Computed values

monoclinic HfO2 (P21/c), N on O's site next to Zr on Hf's site, charge 0, spin 1/2, on the O site with 3 Hf at a mean 2.08 Å, about C1 symmetry, nucleus: O with 3 Hf at 2.04 to 2.14 Å, 2.8 Å from the atom with the most spin by r²SCAN on HSE06 geometries (remark: this charge is never the stable one) -> quadrupole coupling eQVzz/h of ¹⁷O -0.62 MHz, net spin on the atom (in its Voronoi cell) 0.035 electrons